First-principles data

When TaNbO5 (space group Pm) (+2% uniaxial strain along [001]) is calculated with PBEsol, the hole eff. mass (directional harmonic avg.) is 2.016 m₀, the strain energy is 1.128 meV atom⁻¹ and the σ_uniaxial (tensile > 0) is 1.720 GPa.

We ran PBE on CoHfO3 (space group R3c) and found that its ρ is 8.212 g/cm^3, its avg. NN distance rNN is 2.041 Å, its a-axis length is 5.263 Å, its lattice constant c is 14.44 Å and its mean distance between the cobalt site and the 3 closest atoms is 2.038 Å.